First-principles data

TiAl (P4/mmm), randomly placed interstitial C atoms, 5.9 per 100 lattice sites, atoms at rest, averaged over directions; PBEsol + Kubo-Greenwood (remark: not checked against measurements); residual resistivity 44.0 μΩ cm; residual resistivity per defect concentration 7.5 μΩ cm per % of sites